{"compound": "Pt4Si", "space_group": "I41/amd", "system": "(118) surface", "method": "DFT-r2SCAN", "electron work function [eV]": 5.39}
{"compound": "(211) Mo2ZnSi2 surface", "space_group": "P4/mbm", "method": "DFT-r2SCAN", "electron work function [eV]": 4.69}
{"compound": "(10-14) MgHfZr4N6 surface", "space_group": "R-3m", "method": "DFT-r2SCAN", "electron work function [eV]": 2.91}
{"compound": "(111) Ag4Au9 surface", "space_group": "Fm-3m", "method": "DFT-r2SCAN", "electron work function [eV]": 4.86}